Task: estimate the r2SCAN ΔSCF on r2SCAN+rVV10 geometries result for an N atom (bonded to 2 C and Hf, and to Hf of the surface) of intact adsorbed Hf(NMe2)4 on hydroxylated m-HfO$_{2}$($\bar{1}$11) surface with terminal OH, bridging OH and H$_{2}$O coverages of 2.3, 2.3 and 2.3 nm⁻² (θ = 0.76 nm⁻²) (remark: not checked against measurements; at best metastable, as a reacted form is lower; a bond of the surface opens).
Answer: N 1s binding energy shift relative to N bonded to 2 C and one Hf in gas-phase TDMAH -0.02 eV, initial-state contribution to the N 1s core-level shift relative to N bonded to 2 C and Hf in gas-phase Hf(NMe2)4 1.09 eV and electronic relaxation contribution to the nitrogen 1s core-electron binding energy shift relative to N bound to 2 C and Hf in gas-phase Hf[N(CH3)2]4 -1.11 eV

Q: What does PBEsol ΔSCF on r2SCAN+rVV10 geometries give for a C atom (bonded to 3 H and C; one of 2 alike) of intact adsorbed iPrOH on adsorbate-free CoSi$_{2}$(111) cut to expose an intact Si-Co-Si sandwich layer (θ = 0.91 nm⁻²) (remark: not checked against measurements; the hole is probably overscreened in this small cell)?
A: The core-level C 1s binding-energy shift (relative to C bonded to 3 H and C in gaseous iPrOH, a mean over 2 such atoms, after adding the adsorbate-free surface's work function) is 0.00 eV.

Q: What does HSE06 give for an interstitial H atom neighboring Ga at the Al position (H$_{\mathrm{i}}$–Ga$_{\mathrm{Al}}$) in 2H-AlN (q = 0, S = 1/2, approximate Cs symmetry) (remark: this charge is never the stable one)?
A: The N↑ − N↓ summed over all Al atoms is 0.07 electrons, the N↑ − N↓ summed over all Ga atoms is 0.00 electrons, the N↑ − N↓ summed over all H atoms is 0.55 electrons and the N↑ − N↓ summed over all N atoms is 0.39 electrons.

Q: What does harmonic transition-state theory on optB88-vdW//rev-vdW-DF2 give for the surface reaction CH$_{2}$CHCH_ads → C$_{2}$H$_{2}$_ads + CH$_{2}$_ads on Ni$_{2}$Al$_{3}$(10$\bar{1}$1), Al termination (remark: the same calculation in rev-vdW-DF2 missed its lab check on barriers)?
A: The base-10 logarithm of the forward reaction rate constant in s⁻¹ at 200 °C is 1.9, the base-10 logarithm of the forward reaction rate constant in s⁻¹ at 300 °C is 3.8, the base-10 logarithm of the forward reaction rate constant in s⁻¹ at 400 °C is 5.2 and the log10 k$_{b}$ (s⁻¹ per site, unit coverages) at 300 °C is -0.9.

Q: What does HSE06-D3(BJ)//r2SCAN+rVV10 give for the ligand transfer F* + Zn(C2H5)2 → C2H5* + ZnF(C2H5), which hands C2H5 to a top Zn atom (originally bonded to 4 F and 1 O) on fluorinated wurtzite ZnO(10-10), with 11.9 F per nm² (1.34 nm² cell) (remark: not checked against measurements; the surface is metastable, as it has a lower form)?
A: The lowest bound-state energy found, referenced to the separated reactants is -1.22 eV.

Q: What does LAK on r2SCAN geometries give for an O atom (bonded to 2 In and 2 Zn; 3.59 Å from the defect) at an O vacancy holding one H (charge +1; as H on metal; the missing O was bonded to 3 In and 1 Zn; nearest metals In at 1.8 Å, Zn at 2.0 Å, In at 2.2 Å, Ga at 3.5 Å and Zn at 3.7 Å) in amorphous In-Ga-Zn oxide (In:Ga:Zn = 2:1:2) (remark: such values missed their lab check; a learned potential made the glass; includes a lasting rearrangement of the glass)?
A: The ¹⁷O C_Q is 2.08 MHz.

Task: estimate the LDA + Kubo-Greenwood on PBEsol geometries result for randomly placed Zr atoms on Rh sites in cubic Rh in Fm$\bar{3}$m, #225 (concentration of 2.9 per 100 host sites, no thermal vibrations, isotropic average).
Answer: ρ$_{0}$ 8.4 μΩ·cm and residual resistivity per unit defect concentration 2.9 μΩ cm per % of sites

Task: estimate the ωB97X-D3(BJ) result for the RhBr(CO)$_{2}$···BBr$_{2}$Cl product complex formed by gas-phase ligand exchange between RhCl(CO)$_{2}$ and BBr$_{3}$ (spin-zero state).
Answer: Rh–Cl distance (bond broken in the reaction) 4.51 angstrom, Mayer bond order for the rhodium–chlorine bond that undergoes cleavage in the reaction 0.00, B–Br distance (bond broken in the reaction) 2.10 angstrom, Mayer bond order for the boron–bromine bond that undergoes cleavage in the reaction 0.84, d(Rh–Br) for the bond formed by the reaction 2.48 angstrom and MBO(Rh–Br) for the bond formed during the reaction 0.55

Q: What does r2SCAN+rVV10 give for a tetragonal PbZr$_{0.5}$Ti$_{0.5}$O$_{3}$(001) thin film (space group P4mm) with chromium (001) top and bottom electrodes shorted together (17 cation planes thick, ending in (Zr,Ti)O2, ordered alloy, bcc Cr strained to fit the film, abrupt single-domain model) (remark: not checked against measurements)?
A: The minimum principal strain of the electrode matched to the film (tensile positive) is 0.0 % and the principal strain ε$_{max}$ of the electrode constrained to the film lattice (negative if compressive) is 0.0 %.

Task: estimate the r2SCAN+rVV10 result for the band of the O-H stretch of hydrogen-bonded OH bonded to Si (one mode per cell) at the reacting site after the step O-Ru(C5H5)* + H2O → O-Ru(OH)* + CpH (earlier: RuCp2 binds at O-H and loses Cp as CpH) on SiO$_{2}$(101) (α-cristobalite, 4.9 single silanols/nm²) (cell area 1.6 nm²) (remark: not checked against measurements; the product may have lower forms).
Answer: IR intensity per cell with the field normal to the surface 73 km/mol

Task: estimate the LAK on r2SCAN geometries result for an O atom (bonded to 2 In and 1 Ga; 3.50 Å from the defect) at an O vacancy (charge 0; the missing O was bonded to 2 In and 2 Ga; nearest metals In at 1.9 Å, Ga at 1.9 Å, Ga at 2.4 Å, In at 2.4 Å and In at 3.6 Å) in a-InGaZnO (In:Ga:Zn = 2:3:1) (remark: such values missed their lab check; a learned potential made the glass).
Answer: ¹⁷O C_Q 4.42 MHz

Q: What does r2SCAN+rVV10 give for one Ne atom in glassy Ta$_{2}$O$_{5}$ (most stable site in a single supercell, center 2.38 Å from the nearest unperturbed host atom, shortest guest–host distance d(Ne–O) = 2.49 Å, static) (remark: a learned potential made the glass)?
A: The largest harmonic wavenumber of the guest species with the host immobilized is 200 1/cm, the harmonic vibrational frequency of the guest's 2nd highest mode with the glass atoms frozen is 140 1/cm and the harmonic vibrational frequency of the guest's 3rd highest mode with the glass atoms frozen is 80 1/cm.

Q: What does RPBE on rescaled r2SCAN geometries give for a free-standing 1.67 nm thick (100) film of cubic Pt-Al compound PtAl$_{2}$ in Fm$\bar{3}$m, #225 (atomic layers: 11, termination: Al on both faces) (remark: this method missed its lab check on elements' work functions)?
A: The work function Φ is 3.87 eV.

Task: estimate the r2SCAN on r2SCAN+rVV10 geometries result for an N atom (in a molecule with no bond to the surface; bonded to H, C and Si; one of 2 alike) of intact adsorbed SiH2(NHtBu)2 on β-Si$_{3}$N$_{4}$(0001) (6.0 NH$_{2}$/nm², 6.0 NH/nm²) (θ = 0.67 nm⁻²).
Answer: ground-state Bader charge of N -1.61 e, N Bader charge (core-hole state, incl. hole charge) -1.41 e, adsorbate Bader electron gain in the core-hole state (overstates charge transfer) 0.08 and spread of initial-state N 1s binding-energy shifts over like sites (maximum minus minimum) 0.06 eV

Task: estimate the r2SCAN+rVV10 result for the band of the umbrella of CH3 bonded to N (mixed with the antisymmetric deformation of CH3 bonded to N; 7 modes per cell) at the reacting site after the step Hf(NMe2)4 → Hf(NMe2)3* + NMe2* on Ru(0001), with a quarter layer of O in hcp hollows (2×2) (cell area 1.0 nm²) (remark: such values missed their lab check in r2SCAN+rVV10; the product may have lower forms).
Answer: harmonic wavenumber of the lowest mode in the band 1409 1/cm and highest harmonic frequency in the band 1439 1/cm

Q: What does r²SCAN give for an interstitial S atom (S$_{\mathrm{i}}$) in orthorhombic Ni$_{2}$Si (nickel silicide) in Pnma, #62 (lowest-energy site, S coordinated by 4 Ni and 2 Si)?
A: The lowest of the three local vibrational mode energies of S (host atoms fixed) is 34 meV, the intermediate ħω of the three localized S modes in a rigid host lattice is 45 meV and the vibrational quantum hν of S in a rigid host (stiffest of three modes) is 52 meV.

Q: What does r2SCAN+rVV10 give for hexafluorobutadiene adsorbed on fluorinated bixbyite Y2O3(111), with 3.1 bridging F per nm² (coverage 0.52 × 10¹⁴ cm⁻², molecular state) (remark: at best metastable, as a reacted form is lower in r2SCAN+rVV10)?
A: The E$_{def}$(surface) is 2.07 eV, the distortion energy of the adsorbate, E$_{dist}$,ads is 5.05 eV, the adsorbate-slab interaction energy, excluding deformation energies is -9.40 eV and the non-local dispersion part of the adsorption energy is -0.46 eV.

Task: estimate the LDA result for perovskite KNbO3 ((110) film at +2% biaxial strain, space group Cm, pseudocubic axes a ≤ b, single domain at 0 K and fixed strain) (remark: the same calculation in r2SCAN+rVV10 missed its lab check; functionals disagree over twofold along one direction; functionals give different space groups; the cell is polar, so this may be a frozen ferroelectric's response; one mode may be slightly unstable).
Answer: static relative permittivity ε$_{r}$ (lowest principal value) 24.3, middle principal value of the diagonalised static permittivity tensor 83.0 and max. principal static k-value 90.9

Q: What does r2SCAN+rVV10 give for the reaction Zr* + 4 F* + 3 SiH4(g) → Zr vacancy + ZrH3F(g) + 3 SiH3F(g) at a top Zr atom (originally bonded to 6 F; already out on the surface, 6.4 Å from its lattice site) on fluorinated ($\bar{1}$11) surface of monoclinic ZrO$_{2}$ with 18.0 F atoms per nm² (rebuilt surface structure, A$_{cell}$ = 1.33 nm²) (remark: this method missed its lab check on which materials etch; the surface has many rebuilt forms, and lower ones may exist; the surface is metastable, as it has a lower form)?
A: The ΔE$_{overall}$ per atom removed is 6.16 eV.

Task: estimate the HSE06-D3(BJ)//r2SCAN+rVV10 result for the reaction ZnEt* → Zn* + Et* (further dissociation; following ZnEt2 → ZnEt* + Et*; the grafted Zn is bonded to two O of the surface) on (101)-oriented anatase TiO$_{2}$ with a clean surface (1.16 nm² surface cell) (remark: not checked against measurements; a lower path may exist).
Answer: energy barrier 1.27 eV and ΔE‡_rev 0.02 eV

Task: estimate the HSE06 result for Sr- and W-codoped o-HfO$_{2}$ (Pca2₁), Sr at 6.25% and W at 6.25% of the cation sublattice (unstressed, disorder represented by a single Hf$_{28}$Sr$_{2}$W$_{2}$O$_{64}$ quasirandom cell) (remark: not checked against measurements).
Answer: a-axis lattice parameter 5.271 angstrom, b 5.066 angstrom and lattice parameter c 5.093 angstrom

Task: estimate the PBE0-D3(BJ)//ωB97X-D3(BJ) result for the gas-phase dissociative ionization e⁻ + CrO2Et2 → CrO2Et⁺ + C2H5 + 2 e⁻ (remark: not checked against measurements).
Answer: thermochemical onset at 0 K 10.90 eV

Task: estimate the LAK on r2SCAN+rVV10 geometries result for Ta-doped HfS$_{2}$ (P3̅m1), 4.17% Ta_Hf, 6.2×10²⁰ cm⁻³ (bulk, neutral dopants in a periodic supercell, pristine r2SCAN+rVV10 lattice constants, -3m site symmetry, SOC neglected) (remark: not checked against measurements; another form is close in energy, and other methods may prefer it; one dopant per cell can't show mixed charge states).
Answer: free-carrier-to-dopant ratio n$_{free}$/N$_{dop}$ (carriers in host bands) 0.00

Task: estimate the r²SCAN result for an O atom (bonded to 3 In and 1 Ga at 1.92 to 2.24 Å) in amorphous In-Ga oxide (In:Ga = 2:1) (defect-free, quenched sample 3) (remark: such values missed their lab check; a learned potential made the glass).
Answer: ¹⁷O C_Q 2.03 MHz and electric-field-gradient (EFG) asymmetry η 0.51